LAK on r²SCAN geometries gives an In atom (bonded to 6 O; 3.59 Å from the defect) at an O vacancy holding one H (charge +1; as H on metal; the missing O was bonded to 2 In, 1 Ga and 1 Zn; nearest metals Ga at 1.8 Å, In at 2.2 Å, In at 2.3 Å, Zn at 2.4 Å and In at 3.6 Å) in amorphous InGaZnO₄ generated with a cooling rate of 270 K/ps (remark: such values missed their lab check, which had only other elements; a learned potential made the glass) a ¹¹⁵In C_Q of 96 MHz.